Calculated properties

the reactant complex of the gas-phase abstraction Cu(P(CH3)3)(acac) + O → Cu(P(CH2)(CH3)2)(acac) + OH (triplet; acac: acetylacetonate) was studied in PW6B95-D3(BJ)//ωB97X-D3(BJ) (remark: not checked against measurements), where its enthalpy relative to the separated reactants at 298 K equals -166.7 kJ mol⁻¹. the reactant complex (RC) for GaF$_{3}$ + HN(CH$_{3}$)$_{2}$ → Ga(N(CH$_{3}$)$_{2}$)F$_{2}$ + HF (protolysis, gas phase) (multiplicity = 1) was studied in PBE0-D3(BJ)//ωB97X-D3(BJ) (remark: not checked against measurements), where its enthalpy relative to the separated reactants at 298 K equals -177.5 kJ mol⁻¹. Within r2SCAN-D4//ωB97X-D3(BJ), the exit-channel complex of the gas-phase VCl$_{4}$ + AlI$_{3}$ → VCl$_{3}$I + AlClI$_{2}$ ligand exchange (spin doublet) (remark: not checked against measurements) is found to have an enthalpy relative to the separated reactants at 298 K of -57.7 kJ mol⁻¹. Within PBE0-D3(BJ)//ωB97X-D3(BJ), the product complex of the gas-phase silylation Ru(CH2CHCH2)2(cod) + SiH4 → Ru(CH2CHCH2)(SiH3)(cod) + CH3CHCH2 (singlet; cod: 1,5-cyclooctadiene) (remark: not checked against measurements) is found to have an enthalpy relative to the separated reactants at 298 K of -41.5 kJ mol⁻¹. Within ωB97M-V//ωB97X-D3(BJ), the product complex of the gas-phase abstraction CrO2Cl2 + CH3 → CrO2Cl + CH3Cl (doublet) (remark: not checked against measurements) is found to have an enthalpy relative to the separated reactants at 298 K of -179.1 kJ mol⁻¹. Within PW6B95-D3(BJ)//ωB97X-D3(BJ), the reactant adduct in the vapor-phase ligand-exchange step MoHCl$_{3}$ + AlH$_{3}$ → MoH$_{2}$Cl$_{2}$ + AlH$_{2}$Cl (on the triplet surface) (remark: not checked against measurements) is found to have an enthalpy relative to the separated reactants at 298 K of -98.7 kJ mol⁻¹. the reactant complex of the gas-phase oxidative addition RhCp(CO) + H2S → RhHCp(SH)(CO) (singlet) was studied in PW6B95-D3(BJ)//ωB97X-D3(BJ) (remark: not checked against measurements), where its enthalpy relative to the separated reactants at 298 K equals -125.5 kJ mol⁻¹. Within ωB97M-V//ωB97X-D3(BJ), an intermediate of the gas-phase ligand exchange TaH(CH3O)4 + BH3 → TaH2(CH3O)3 + BH2OCH3 (singlet, with both the old and the new bonds) (remark: not checked against measurements) is found to have an enthalpy relative to the separated reactants at 298 K of -130.4 kJ mol⁻¹. the reactant complex of the gas-phase ligand exchange Rh(Me-amd)(CO)2 + SiH2Cl2 → RhCl(CO)2 + SiH2ClN(C(CH3)(NCH3))(CH3) (singlet; Me-amd: N,N'-dimethylacetamidinate) was studied in PW6B95-D3(BJ)//ωB97X-D3(BJ) (remark: not checked against measurements), where its enthalpy relative to the separated reactants at 298 K equals -27.9 kJ mol⁻¹. the product complex of the gas-phase protolysis RhCp(CO)2 + PH3 → Rh(PH2)(CO)2 + CpH (singlet) was studied in ωB97M-V//ωB97X-D3(BJ) (remark: not checked against measurements), where its enthalpy relative to the separated reactants at 298 K equals 47.9 kJ mol⁻¹. Within PW6B95-D3(BJ)//ωB97X-D3(BJ), the product complex of the gas-phase protolysis Ru(C2H5)Cp(CO)2 + PH3 → Ru(C2H5)(PH2)(CO)2 + CpH (multiplicity = 1) (remark: not checked against measurements) is found to have an enthalpy relative to the separated reactants at 298 K of 87.7 kJ mol⁻¹. Within ωB97M-V//ωB97X-D3(BJ), an intermediate of the gas-phase ligand exchange PtH(CH3)2Cp + AlH3 → PtH2(CH3)Cp + AlH2(CH3) (S = 0, new bonds formed and old bonds not yet broken) (remark: not checked against measurements) is found to have an enthalpy relative to the separated reactants at 298 K of -20.3 kJ mol⁻¹. Within PBE0-D3(BJ)//ωB97X-D3(BJ), the reactant complex of the gas-phase protolysis Rh(CH2CHCHCH2)Cp + CH3C(O)OH → Rh(CH2CHCHCH2)(CH3C(O)O) + CpH (multiplicity = 1) (remark: not checked against measurements) is found to have an enthalpy relative to the separated reactants at 298 K of -33.3 kJ mol⁻¹. Within PW6B95-D3(BJ)//ωB97X-D3(BJ), the reactant complex of the gas-phase protolysis Ni(Me-amd)2 + N2H4 → Ni(Me-amd)(NH2NH) + HMe-amd (singlet; HMe-amd: N,N'-dimethylacetamidine, Me-amd: N,N'-dimethylacetamidinate) (remark: not checked against measurements) is found to have an enthalpy relative to the separated reactants at 298 K of -29.5 kJ mol⁻¹. Within PW6B95-D3(BJ)//ωB97X-D3(BJ), the reactant complex of the gas-phase protolysis BCl3 + CH3SH → BCl2SCH3 + HCl (singlet) (remark: not checked against measurements) is found to have an enthalpy relative to the separated reactants at 298 K of -31.0 kJ mol⁻¹. Within ωB97M-V//ωB97X-D3(BJ), the exit-channel complex of the gas-phase Ta(CH$_{3}$O)$_{5}$ + Si$_{2}$H$_{6}$ → TaH(CH$_{3}$O)$_{4}$ + CH$_{3}$OSiH$_{2}$SiH$_{3}$ ligand exchange (multiplicity = 1) (remark: not checked against measurements) is found to have an enthalpy relative to the separated reactants at 298 K of -7.9 kJ mol⁻¹.